Calculated properties

PBE gives ScMgSi in Pnma a magnetic moment of 0.0 μB/atom.
r²SCAN gives CaAu2(CN)4 in C2/m a density ρ of 4.38 g/cm3 and a cohesive energy per atom of 5.42 eV atom⁻¹.
r2SCAN+rVV10 gives AgCr2S4 in R3m a theoretical E_g of 0.0 eV.
r2SCAN+U predicts that LiMn2F6 in Pc has a magnetic moment of 0.0 μB/atom.
HSEsol predicts that CsKAu2Cl6 in I-4m2 has a theoretical SOC-corrected band gap of 1.36 eV and an E_hull (compound itself excluded from the hull) of 20 meV/atom.
r²SCAN gives Cs2CaFe(CN)6 in Fm-3m a magnetic moment of 0.0 μB/atom.
r²SCAN predicts that KSbO3 in R-3 has a formation energy of -1.8 eV atom⁻¹.
r2SCAN+rVV10 gives Co2(AsO4)F in I41/amd a volume of 12 Å^3/atom.
r²SCAN gives Cu3Mn4IrO12 in P1 a formation energy of -1.4 eV atom⁻¹.
r²SCAN gives Mg3Zr5Rh2Cd2 in F-43m a volume of 21 Å^3/atom.
PBE gives mercuric bromoiodide (HgIBr) in Cmc21 a magnetic moment of 0.0 μB/atom.
HSE06 gives TiW3O8 in P1 a theoretical E_g of 0.0 eV.
As measured, KCaCl3 (chlorocalcite (orthorhombic), Pnma) has a density of 2.16 g/cm³. r²SCAN predicts that potassium calcium trichloride (KCaCl3) in Cmcm has a density ρ of 2.23 g/cm3, an E_hull (compound itself excluded from the hull) of -14 meV/atom and a cohesive energy per atom of 3.94 eV atom⁻¹.
r²SCAN gives ScAlN2 in R-3m a density ρ of 4.23 g/cm3, an E_hull (compound itself excluded from the hull) of 182 meV/atom and a cohesive energy per atom of 6.02 eV atom⁻¹.
r2SCAN+rVV10 gives Na2CaSb2 in P4/mbm a volume of 31 Å^3/atom.
r2SCAN+U gives Na5Fe4O9 in P-3m1 a density ρ of 4.11 g/cm3, an E_hull (compound itself excluded from the hull) of 46 meV/atom and a density of states at the Fermi level of 0.12 per eV per atom.
r2SCAN+U gives Ni2Fe3F12 in C2/m a volume of 12 Å^3/atom.
r²SCAN gives Dy2Mg2AuGe3 in P63/mmc a density ρ of 7.38 g/cm3, an E_hull (compound itself excluded from the hull) of 37 meV/atom and a density of states at the Fermi level of 0.27 per eV per atom.
r2SCAN+rVV10 gives Cs2Nb3O5Cl7 in C2/c a volume of 23 Å^3/atom.
PBEsol predicts that Sc5ZnSb3 in P63/mcm has a volume of 21 Å^3/atom.
r²SCAN gives Ba2Rh3Pb in P63/mmc a formation energy of -0.2 eV atom⁻¹.
r²SCAN gives La3ZrSb5 in P63/mcm a magnetic moment of 0.0 μB/atom.
r2SCAN+rVV10 predicts that Rb2MgO2 in Ibam has a volume of 19 Å^3/atom.
r2SCAN+rVV10 gives Cs2SrMgBi2 in P21/m a shear elastic modulus of 8 GPa and a Young's modulus E of 21 GPa.